DFT results

LiCaAs [P63/mmc], on the lattice of LiSrAs
functional: DFT-r2SCAN
mean distance to the nearest neighbour: 2.824 Å
mean distance from the Ca site to its 12 nearest neighbours: 3.299 Å

MnHgCl₂ [C2/m], (010) in-plane biaxial strain of +2.4%, no out-of-plane cell relaxation
functional: SevenNet-0 (machine-learned potential)
remark: doubtful: it relaxed to a cell whose proportions differ from the given one's by over 8%
highest zone-centre vibration of the computed cell: 233.3 cm⁻¹
energy relative to the unstrained cell: 2.223 meV/atom
mean in-plane stress, positive in tension: 0.421 GPa

NbS (niobium monosulfide) [P6̄m2]
functional: optB88-vdW
remark: without LO-TO splitting
highest zone-center phonon: 355 cm-1

RaTiO3 [Pm-3m]
functional: DFT-r2SCAN
mean electronic relative permittivity: 6.224
long-wavelength refractive index (mean over directions): 2.495
birefringence (extraordinary less ordinary index): 0.000

CsRb₂TlCl₆ [R3]
functional: SG4
bulk modulus: 13 GPa

Ba₂CuO₂Br [R3̄m]
functional: DFT-r2SCAN
calculated band gap: 2.58 eV

Ca2Rh3Cd [R-3m]
functional: DFT-HSE06
elastic constant C33: 188.6 GPa
elastic constant C44: 37.08 GPa
Poisson's ratio (Hill average): 0.323
longitudinal speed of sound in a polycrystal: 4.704 km/s
transverse speed of sound in a polycrystal: 2.405 km/s
elastic Debye temperature: 300.7 K

Pb₃HgSnTe₅ [R3m]
functional: DFT-PBEsol
lowest optical phonon at the zone centre (negative if imaginary): 30.51 cm⁻¹

V₄GaSnC₂ [P6̄m2], in the unit cell of V₄GaGeC₂
functional: DFT-HSE06
remark: without LO-TO splitting
highest zone-center phonon: 732 cm-1

NbWCN [I4₁md]
functional: DFT-HSE06
volume: 10.6 Å³/atom

CsRbHgGeSe4 [I-4]
functional: r2SCAN+D3(BJ)
mean electronic relative permittivity: 5.677
long-wavelength refractive index (mean over directions): 2.383

Sr2Zn2O2SeTe [P3m1]
functional: DFT-PBEsol
formation energy: -1.73 eV/atom

Na₂NiZnO₄ [P2/m]
functional: DFT-r2SCAN
lattice constant a: 5.253 Å
lattice constant b: 2.933 Å
lattice constant c: 5.511 Å
density: 4.837 g/cm³
mean distance to the nearest neighbour: 2.036 Å
β of the conventional cell: 108.9 °

Ir2Ga3 [P-3m1]
functional: optB88-vdW
volume: 16.3 Å³/atom

MgScAu₂ [P4/mmm]
functional: HSE12
density of states within about 0.2 eV of the Fermi level: 0.398 states/eV per atom
mean Fermi velocity: 8.363 10⁵ m/s

Zr2TiMo3N6 [P312]
functional: DFT-r2SCAN
lattice constant a: 5.079 Å
lattice constant c: 5.726 Å
density: 7.817 g/cm³
mean distance to the nearest neighbour: 2.186 Å